According to PBEsol on HSE06 bands+SOC, GaBPSb (P3m1) (-1.5% uniaxial strain along [0001]) has a directionally averaged electron mobility at room temperature of 221.6 cm² V⁻¹ s⁻¹, a longitudinal electron mobility (parallel to stress, 300 K) of 66.45 cm² V⁻¹ s⁻¹, a mean electron mobility transverse to the applied stress at room temperature of 299.1 cm² V⁻¹ s⁻¹, a p-type carrier mobility at room temperature (orientational average) of 1905 cm² V⁻¹ s⁻¹, a hole mobility parallel to the applied stress at room temperature of 813.6 cm² V⁻¹ s⁻¹ and a 300 K mobility of holes averaged over directions perpendicular to the stress of 2450 cm² V⁻¹ s⁻¹.